BN (boron nitride), B recoil, hexagonal BN structure, bonded to 3 N, 192-atom cell at 0 K, at r2SCAN+rVV10's lattice, kicked about 3° off [-1010], 3° from pointing at a bonded neighbour, on a line that passes 0.1 Å from the N atom 1.4 Å ahead, one trajectory after a recoil of 39.1 eV by PBEsol on r2SCAN geometries (remark: not checked against measurements) → excess energy of the relaxed damaged cell over the undamaged cell 8.75 eV